antifluorite K2Se (Fm-3m) | PBEsol+SOC (remark: doubtful) | mh* (harmonic average over directions): 2.800 m_0
K3Sb (P63/mmc) | TASK (remark: doubtful) | mh* (harmonic average over directions): 2.257 m_0
antifluorite Li2Se, +1.5% biaxial strain in the (001) plane | GLLB-SC | mh* (harmonic average over directions): 0.667 m_0
BGaP2 (R3m) | PW91 | mh* (harmonic average over directions): 0.268 m_0
TiSi2C3 (I-4m2), +1% biaxial strain in the (001) plane | GLLB-SC | mh* (harmonic average over directions): 0.781 m_0
rutile SnO2, at 4 GPa | DFT (LDA) | mh* (harmonic average over directions): 1.362 m_0
Na2Se (Fm-3m), on the lattice of Na2S | PBE+D3(BJ) (remark: doubtful) | mh* (harmonic average over directions): 0.750 m_0
anti-CdCl2-type Cs2O (R-3m), at 1.5 GPa | mBJ | mh* (harmonic average over directions): 1.868 m_0
InGaN2 (P3m1), -1.2% biaxial strain in the (0001) plane | DFT-PBEsol | mh* (harmonic average over directions): 0.145 m_0 | Voigt–Reuss–Hill shear modulus: 71.81 GPa | Young's modulus E in the Hill approximation: 188.3 GPa | elastic stiffness c11: 264.2 GPa | elastic stiffness c12: 119.6 GPa
tetragonal SrMoO4 | DFT (r2SCAN) | mh* (harmonic average over directions): 2.500 m_0
MgZnTe2 (P-4m2), +0.5% biaxial strain in the (001) plane | WC | mh* (harmonic average over directions): 0.278 m_0
cubic BP, +1.5% biaxial strain in the (110) plane, other dimensions held | DFT (r2SCAN) | mh* (harmonic average over directions): 0.267 m_0 | strain energy Es: 7.114 meV atom⁻¹ | half-trace of the in-plane stress tensor (compression negative): 6.512 GPa
3C-SiC (F-43m), -2.4% uniaxial strain along [110], other dimensions held | DFT (r2SCAN) | mh* (harmonic average over directions): 0.494 m_0 | strain energy Es: 10.29 meV atom⁻¹ | applied uniaxial stress (σ > 0 for tension): -13.59 GPa; vs experiment: unstrained SiC (3C, F-43m): hole mass = 0.45 m_e
Na3As-type Na3Sb, +1% biaxial strain in the (0001) plane | rSCAN | mh* (harmonic average over directions): 0.303 m_0 | strain energy Es: 1.017 meV atom⁻¹ | half-trace of the in-plane stress tensor (compression negative): 0.551 GPa
wolframite InTaO4 | DFT-PBEsol | mh* (harmonic average over directions): 1.981 m_0 | Voigt–Reuss–Hill shear modulus: 71.48 GPa | Young's modulus E in the Hill approximation: 189.5 GPa | Poisson's ratio (Hill): 0.326 | longitudinal acoustic velocity (polycrystalline average): 5.798 km s⁻¹
B2AsSb (R3m), at 8 GPa | DFT-PBE | mh* (harmonic average over directions): 0.236 m_0
Cd2SSe (P-4m2), +2% uniaxial strain along [001], other dimensions held | rev-vdW-DF2 | mh* (harmonic average over directions): 0.169 m_0 | strain energy Es: 2.125 meV atom⁻¹ | applied uniaxial stress (σ > 0 for tension): 1.219 GPa
zinc-blende ZnTe, +2% uniaxial strain along [111] | DFT-PBEsol | mh* (harmonic average over directions): 0.183 m_0 | Voigt–Reuss–Hill shear modulus: 24.01 GPa | Young's modulus E in the Hill approximation: 61.90 GPa | strain energy Es: 2.158 meV atom⁻¹ | Poisson's ratio (Hill): 0.289; vs experiment: unstrained ZnTe (F-43m): shear modulus = 23.5 GPa, Young's modulus = 61.1 GPa, Poisson's ratio = 0.3; unstrained ZnTe (zincblende, F-43m): hole mass = 0.65 m_e
BAl2P2As (I-4m2) | DFT (LDA) | mh* (harmonic average over directions): 0.293 m_0 | Voigt–Reuss–Hill shear modulus: 56.24 GPa | Young's modulus E in the Hill approximation: 142.3 GPa | elastic stiffness c11: 184.6 GPa | elastic stiffness c12: 36.55 GPa
A-type La2O3, -1.2% uniaxial strain along [0001] | DFT (LDA) (remark: doubtful) | mh* (harmonic average over directions): 1.788 m_0
YScN2 (P-4m2) | DFT (LDA) | mh* (harmonic average over directions): 1.196 m_0
antifluorite Rb2Se (Fm-3m), +1.2% biaxial strain in the (001) plane | DFT (r2SCAN) (remark: doubtful) | mh* (harmonic average over directions): 2.655 m_0
InAl2As2Sb (I-4m2), on the lattice of GaAl2As2Sb | DFT-PBE | mh* (harmonic average over directions): 0.159 m_0
cuprite (Cu2O), +0.5% biaxial strain in the (001) plane | PBE+D3 | mh* (harmonic average over directions): 0.331 m_0; vs experiment: unstrained Cu2O (Pn-3m): hole mass = 0.58 m_e (cyclotron resonance)
zinc-blende ZnS (F-43m), +2% uniaxial strain along [110] | DFT-PBEsol | mh* (harmonic average over directions): 0.356 m_0 | Voigt–Reuss–Hill shear modulus: 34.49 GPa | Young's modulus E in the Hill approximation: 90.00 GPa | strain energy Es: 1.838 meV atom⁻¹ | Poisson's ratio (Hill): 0.305; vs experiment: unstrained ZnS (F-43m): Young's modulus = 74 GPa (polycrystal, standard CVD), Poisson's ratio = 0.32 (polycrystal, 298 K, multispectral grade, vapor deposited); unstrained ZnS (sphalerite, F-43m): shear modulus = 32.3 GPa (isotropic polycrystalline average); unstrained ZnS (zincblende, F-43m): hole mass = 0.59 m_e (300 K)
RbN3 (R-3m) | DFT-PBEsol (remark: doubtful) | mh* (harmonic average over directions): 2.164 m_0
GaAl2N3 (I4/mmm) | DFT (r2SCAN) | mh* (harmonic average over directions): 0.732 m_0
MgZnO2 (P4/mmm), -1.2% biaxial strain in the (001) plane | AM05 (remark: doubtful) | mh* (harmonic average over directions): 0.725 m_0
LuYO3 (P3m1) | DFT-PBE | mh* (harmonic average over directions): 0.894 m_0
beta-cristobalite SiO2 (I-42d), +1% uniaxial strain along [001] | DFT-PBE | mh* (harmonic average over directions): 3.301 m_0
wurtzite ZnO (P63mc), at 6 GPa | DFT-PBEsol | mh* (harmonic average over directions): 0.435 m_0 | Voigt–Reuss–Hill shear modulus: 34.24 GPa | Young's modulus E in the Hill approximation: 96.37 GPa | elastic stiffness c11: 221.4 GPa | elastic stiffness c12: 156.3 GPa; vs experiment: ZnO (P63mc) at ambient pressure: hole mass = 0.59 m_e (overall value), shear modulus = 45.5 GPa (298 K, isotropic average from single-crystal elastic constants), C11 = 210 GPa (single crystal); ZnO (hexagonal, P63mc) at ambient pressure: Young's modulus = 122 GPa (polycrystal, 293 K); ZnO (wurtzite, P63mc) at ambient pressure: C12 = 121 GPa
w-BN (P63mc), at 5 GPa | WC | mh* (harmonic average over directions): 0.696 m_0